TiNbB₂S₂ in P3m1 was studied in DFT (r2SCAN), where its net magnetization equals 0.00 μ_B/atom.
LaTeF in P63/mmc was studied in DFT (r2SCAN), where its ΔH_f equals -3.06 eV per atom.
RaCeN₂ in R3̄m was studied in DFT (r2SCAN), where its ΔH_f equals -1.08 eV per atom.
RbBiSc2O6 in R-3 was studied in DFT (r2SCAN), where its calculated bandgap energy equals 2.68 eV.
Si: the Si(001) surface with 1 C, 1 Si, 1 Sn and 2 H added, structure 5c55b4 was studied in PBEsol, where its energy relative to the initial configuration equals -0.14 eV.
Zn(OH)2·H2O in P21/m was studied in r2SCAN+rVV10, where its crystal density equals 2.88 g/cm³, its energy above the convex hull of competing phases equals 71 meV/atom and its cohesive energy per atom equals 3.59 eV per atom.
In the lab, Ag2F (P-3m1) shows a band gap of 0 eV (hexagonal, a metal, no gap). Within r2SCAN+rVV10, anti-CdI2-type Ag₂F is found to have a calculated bandgap energy of 0.00 eV.
Within DFT (r2SCAN), CaLu₂O₄ in Fd3̄m is found to have a ΔH_f of -3.64 eV per atom.
Within DFT (r2SCAN), BaAlBO4 in P63 is found to have a calculated bandgap energy of 5.18 eV.
Ba₂Pt in R3̄m was studied in r2SCAN+rVV10, where its atomic volume equals 44.4 Å³ per atom.
MoC/HfO₂/SiO₂ (t_HfO₂ = 1.2 nm, t_SiO₂ = 0.4 nm, cap plane: 2 Al) was studied in LDA, where its gate-source threshold voltage equals -0.00156 V, its log10(J_G) equals 1.72 A/cm², its EWF equals 4.18 eV and its separation work equals 6.12 J m-2.
rutile VO2 in P42/mnm was studied in DFT (r2SCAN), where its shear elastic modulus equals 120 GPa and its elastic modulus (E) equals 310 GPa.